Computed values

Y3AlInN5 (Imm2) was studied in AM05 (remark: doubtful: it includes the strain energy of another functional's geometry), where its energy of mixing from Y3In2N5 and Y3Al2N5 in the Immm structure equals 2.862 meV/atom.